Computed values

Compound & Space group & Case & Theory & Remark & Result & lab value \\
\hline
orthorhombic ordered Zr0.5Ti0.5Si & Amm2 & - & DFT-HSE06 & - & density of states within about 0.4 eV of the Fermi energy 0.301 states/eV per atom; mixing energy relative to ZrSi and TiSi in the Cmcm structure 43.96 meV/atom & - \\
tetragonal niobium(III) nitride & I4_1md & -1.2% biaxial strain in the (001) plane & TASK & - & calculated band gap 0.46 eV & unstrained NbN (phase not stated): band gap 0 eV (a metal, no gap) \\
Ga2Al4P3As3 & Pmm2 & - & DFT-PBEsol & - & directionally averaged hole effective mass (harmonic mean) 0.254 m₀; isotropic shear modulus μ (Hill approximation) 44.02 GPa; Hill Young's modulus E_H 111.3 GPa; Poisson's ratio (Hill) 0.264; hardness (Vickers, empirical estimate) 6.647 GPa & - \\
rhombohedral ordered Cd0.2Zn0.8Se0.8Te0.2 & R3m & at 2 GPa & GAM & - & average volume per atom 26.2 Å^3/atom & - \\
cubic ordered Zr0.75Ti0.25O2 & P-43m & +0.8% biaxial strain in the (001) plane & HSEsol & - & calculated band gap 5.05 eV & - \\
rhombohedral Ga2InB2P5 & R3m & - & DFT-r2SCAN & - & ΔE_f -0.14 eV atom⁻¹ & - \\
tetragonal ordered Mg0.5Hg0.5Se & P-4m2 & - & DFT-PBEsol & - & average volume per atom 27.5 Å^3/atom & - \\
tetragonal GaHg2AgTe4 & I-42m & +2.4% biaxial strain in the (001) plane & DFT-PBEsol & without LO-TO splitting & highest optical phonon frequency at Γ 190 cm-1 & - \\